First-principles data

At the rev-vdW-DF2 level, BaCa2Bi3 [P63/mcm] shows an average volume per atom of 38 Å³/atom.

According to r²SCAN+rVV10, trigonal BaCu2SnTe2Se2 [P3121] (no spin) has an average volume per atom of 29 Å³/atom.

According to DFT (r2SCAN), rhombohedral Mg8TiSn7N16 [R-3m] has an average volume per atom of 11 Å³/atom.

At the DFT (r2SCAN) level, trigonal MgZnSbI [P-3m1] shows an average volume per atom of 29 Å³/atom.